wurtzite GaN in P63mc, Li on Ga's site next to Mg on Ga's site, charge -1, spin 1, about Cs symmetry, nucleus: Ga with 4 N at 1.92 to 1.96 Å, 1.92 Å from the atom with the most spin, mean of 2 alike by PBEsol on HSE06 geometries (remark: the isotropic part lacks core polarization) -> isotropic ⁶⁹Ga hyperfine coupling a -43.5 MHz, axial ⁶⁹Ga hyperfine coupling b (A∥ = a + 2b) -1.01 MHz
monoclinic Ga2O3, complex formed by a germanium-on-gallium substitution and interstitial oxygen (Ge_Ga–O_i), charge 0, spin 1/2, on the Ga site with 4 O at a mean 1.84 Å, about C1 symmetry, nucleus: Ga with 6 O at 1.93 to 2.07 Å, 2.89 Å from the atom with the most spin by r²SCAN on HSE06 geometries (remark: this charge is never the stable one; the isotropic part lacks core polarization; in a test radical the isotropic part was over 25% off the all-electron value) -> isotropic ⁶⁹Ga hyperfine coupling a -25.1 MHz, axial ⁶⁹Ga hyperfine coupling b (A∥ = a + 2b) -0.68 MHz